compound  space group  method  formation energy [eV atom⁻¹]
CSi3O8  C2/m  DFT-PBE  -1.7
ordered Sr0.25Ca0.75O  R-3m  DFT-PBE  -3.1
AlRuN2  R-3m  PET-MAD-S 1.6 (machine-learned potential)  -0.4
TaV2C3  P-6m2  DFT-PBEsol  -0.4